Computed values

Task: estimate the r²SCAN+rVV10 result for Ti8GaC4 (C2/m).
Answer: average DOS within approximately ±0.4 eV of the Fermi level 0.548 states/eV per atom

Q: What does r2SCAN give for Sc4Pd2Al(0001) (R-3m) (22.0 Å thick)?
A: The average nearest-neighbor distance ⟨d_NN⟩ is 2.788 Å, the separation of the film's two opposite outermost atomic planes is 20.53 Å and the smallest interatomic separation is 2.752 Å.

Task: estimate the HSE06 result for CsAlH2(100) (Cmcm) (11.9 Å thick).
Answer: ionisation energy 2.29 eV

Q: What does HSE06 give for a B(i) (q = 0) center in EuRu2P2 (I4/mmm) (25-atom simulation cell)?
A: The average DOS within approximately ±0.4 eV of the Fermi level is 0.280 states/eV per atom, the spin polarization ratio near the Fermi energy is 16.69 %, the M_tot per cell is 34.85 μB and the highest spin moment of any atom is 6.914 μB.

Q: What does LDA give for the (100) surface of Ti5Te (Cmmm) (6.0 Å film)?
A: The WF is 3.75 eV.

Q: What does HSE06 give for CsMnVCl6(11-20) (P312) (12.6 Å thick)?
A: The total magnetic moment per atom is 0.78 μB per atom.

Task: estimate the PBEsol result for a Ca(Sc) center in Sc2InAlN4 (Cmmm) (substituted fraction x = 1/8).
Answer: substitutional energy 3.49 eV

Task: estimate the SCAN+rVV10 result for a V(O) (q = 0) center (3-fold site) in CuSO3 (C2/m) (30-atom simulation cell).
Answer: M_tot per cell 0.001 μB and highest spin moment of any atom 0.613 μB

Task: estimate the PET-MAD-S 1.6 (machine-learned potential) result for an Al(Ca) (q = 0) center (4-fold site) in Ca4ZnAl (P4/mmm) (24-atom simulation cell, with respect to the elemental phases).
Answer: defect formation enthalpy ΔH_f -0.14 eV

Task: estimate the HSE06 result for a (001) film of LaRuSn (about 10 Å thick (on the ordered crystal's own axes), with Lu for the outermost La).
Answer: average DOS within approximately ±0.2 eV of the Fermi level 0.438 states/eV per atom

Q: What does GLLB-SC give for a 2D sheet of ZrSnS4 (C2/c) (1-layer slab)?
A: The electron band mass is 0.53 m_0.

Task: estimate the HSE06 result for a Hf(i) (q = 0) center in Hf2ZnC (P21/m) (32-atom simulation cell).
Answer: average DOS within approximately ±0.4 eV of the Fermi level 0.287 states/eV per atom

Task: estimate the r2SCAN result for Mg2Cr2Fe4B7C (Fmm2) (pair in the middle configuration) (remark: doubtful: it includes the strain energy of another functional's geometry).
Answer: pair interaction energy (negative = attractive) 0.250 eV

Task: estimate the r2SCAN result for a Bi(Si) center in Li4Ca2MgSi2N6 (C2/m) (substituted fraction x = 1/4).
Answer: M_tot per cell 1 μB and highest spin moment of any atom 0.249 μB

Q: What does HSE06 give for Pt6Ni5P(010) (Immm) (10.4 Å thick) (remark: doubtful: it includes the strain energy of another functional's geometry)?
A: The surface energy σ is 2.06 J/m².

Q: What does r2SCAN give for Pt2Pd4In(001) (C2/m) (12.5 Å thick)?
A: The average DOS within approximately ±0.2 eV of the Fermi level is 0.878 states/eV per atom.